formula	case	functional	remark	Ga 2p core-level shift (CLS) from the mean Ga binding energy in the pristine film [eV]
amorphous InGaO_x (In/Ga = 1/2)	Ga atom (with a share of the trapped electrons; neighbours O at 1.89, 1.95 and 2.01 Å; nearest metal In at 2.78 Å; 1.53 Å from the defect) at an O vacancy (charge 0; the missing O was bonded to 3 Ga; nearest metals Ga at 1.5 Å, In at 2.2 Å, Ga at 2.8 Å, Ga at 2.9 Å and Ga at 3.4 Å)	LAK ΔSCF on r2SCAN geometries	not checked against measurements; a learned potential made the glass	-0.69
amorphous In-Ga-Zn-O (In:Ga:Zn = 1:4:1)	Ga atom (with a share of the trapped electrons; neighbours O at 1.83, 1.98 and 2.03 Å; nearest metal In at 2.71 Å; 1.55 Å from the defect) at an O vacancy (charge 0; the missing O was bonded to 1 In and 2 Ga; nearest metals In at 1.2 Å, Ga at 1.6 Å, Ga at 3.2 Å, Ga at 3.3 Å and Ga at 3.4 Å)	HSE06 ΔSCF on r2SCAN geometries	not checked against measurements; a learned potential made the glass; includes a lasting rearrangement of the glass	-0.49
am-Ga$_2$O$_3$	Ga atom (neighbours O at 1.80, 1.83, 1.83 and 1.86 Å; nearest metal Ga at 3.00 Å), undefected host, quenched structure no. 8	r2SCAN ΔSCF	not checked against measurements; a learned potential made the glass	0.11
amorphous GaZnO_x (Ga/Zn = 5/1)	Ga atom (with a share of the trapped electrons; neighbours O at 1.86, 1.90 and 1.94 Å; nearest metal Ga at 2.46 Å; 1.56 Å from the defect) at an O vacancy (charge 0; the missing O was bonded to 3 Ga and 1 Zn; nearest metals Ga at 1.6 Å, Ga at 1.8 Å, Ga at 2.1 Å, Zn at 2.7 Å and Ga at 3.5 Å)	LAK ΔSCF on r2SCAN geometries	not checked against measurements; a learned potential made the glass	-0.44
amorphous InGaO_x (In/Ga = 1/5)	Ga atom (with a share of the trapped electrons; neighbours O at 1.80, 1.92 and 2.10 Å; nearest metal Ga at 2.45 Å; 1.82 Å from the defect) at an O vacancy holding one H (charge -1; as H on metal; the missing O was bonded to 1 In and 2 Ga; nearest metals Ga at 1.3 Å, Ga at 1.8 Å, In at 2.4 Å, Ga at 3.1 Å and Ga at 3.6 Å)	HSE06 ΔSCF on r2SCAN geometries	not checked against measurements; a learned potential made the glass; the structure isn't a minimum in HSE06; it may ionize in a larger cell; metals trap two of the electrons, and in HSE06 such forms are almost never as stable as charge +1; without the cell's charged background, about 0.2 eV higher per unit of positive charge	-1.60